First-principles data

formula & space group & system & measured & theory & remark & result \\
\hline
Cu$_3$O & P-31m, no. 162 & under 12 GPa & - & HISS & doubtful & calculated direct band gap 1.316 eV \\
TiAuIn$_2$ & P4/mmm, no. 123 & - & - & MS-PBEl & - & DOS within ~0.2 eV of E$_F$ 0.555 states/eV per atom; mean magnitude of the group velocity on the Fermi surface 4.496 10⁵ m/s \\
HfTaGaC & P-3m1, no. 164 & +1% biaxial strain parallel to (11-20), zero out-of-plane strain & - & PET-MAD-S 1.6 (machine-learned potential) & without LO-TO splitting & top zone-centre optical mode 594 cm^-1 \\
CaO & Pm-3m & - & CaO (Fm-3m): band gap 6.9 eV (direct, optical) & HSEsol & - & calculated band-gap energy 4.40 eV \\
LiZrPtIn & F-43m & +2% biaxial strain in the (001) plane & - & vdW-DF3-opt2 & - & volume 17.5 A^3/atom \\
In$_4$NP$_2$Sb & P-4m2, no. 115 & - & - & PBEsol & - & bulk modulus K 68 GPa \\
Sc$_4$CuRuAg$_4$ & Cmmm, no. 65 & - & - & PET-OMat-S (machine-learned potential) & doubtful: the cell and its end members may not have kept one structure & mixing energy relative to Sc$_2$RuAg$_2$ and Sc$_2$CuAg$_2$ in the I4/mmm structure 5.646 meV per atom \\
CsNa$_2$As & Fm-3m, no. 225 & - & - & PBEsol+D3 & - & formation energy per atom -0.42 eV/atom \\
Ti$_2$RhPtGe$_2$ & P-6m2, no. 187 & - & - & r2SCAN & - & formation energy per atom -0.76 eV/atom \\
LaCo2Ge2 & I4/mmm & - & - & r²SCAN+SOC & - & volume 17.0 A^3/atom \\
SrHg$_2$Ge$_2$ & I4/mmm, no. 139 & fixed SrHg$_2$In$_2$ cell & - & OFR2 & - & DOS within ~0.2 eV of E$_F$ 0.319 states/eV per atom \\
beta-MgAgSb & P4/nmm & - & - & HSE06 & - & lowest Γ-point phonon frequency excluding acoustic modes (imaginary reported as negative) 46.23 cm^-1 \\